4H-carborundum, substitutional Rh impurity at the Si site (Rh_Si), 4H, hex. Si site, net charge +1, 1E+20 defects/cc, excl. free-carrier scattering | HSE06 (partly with r2SCAN force constants) + T-matrix and Boltzmann transport (remark: the same calculation in r2SCAN missed its lab check on dopants that give free carriers; the defect's scattering is probably a little low; from a small supercell, whose images affect the defect strongly) | mean defect-induced phonon scattering rate at 2 THz: 0.85 ns⁻¹ | mean defect-induced phonon scattering rate at 3 THz: 9.0 ns⁻¹ | mean defect-induced phonon scattering rate at 4 THz: 170 ns⁻¹ | mean defect-induced phonon scattering rate at 6 THz: 110 ns⁻¹ | mean defect-induced phonon scattering rate at 8 THz: 64 ns⁻¹ | mean defect-induced phonon scattering rate at 12 THz: 82 ns⁻¹